Compound  Space group  Theory  Result
PdCuF4  P2_1/c  HSE06 hybrid DFT  computed minimum direct energy gap 2.82 eV
triclinic CaGe2O5  -  r2SCAN meta-GGA  elastic stiffness constant C11 238 GPa; elastic stiffness constant C12 98.7 GPa; elastic stiffness constant C13 86.4 GPa; elastic stiffness constant C22 249 GPa; elastic stiffness constant C23 91.5 GPa; elastic stiffness constant C33 284 GPa
Ir3Mg2Ge2  R-3m  r2SCAN meta-GGA  g(EF) 0.44 per eV per atom
AgFeOSe  P4/nmm  r2SCAN meta-GGA  electron occupation of the 4d subshell per silver atom 9.8; normalized first moment of the occupied Ag 4d projected density of states about the VBM -4.03 eV; electron occupation of the 3d subshell per iron atom 6.0; normalized first moment of the occupied Fe 3d projected density of states about the VBM -4.84 eV; electron occupation of the 2p subshell per oxygen atom 5.2; normalized first moment of the occupied O 2p projected density of states about the VBM -5.32 eV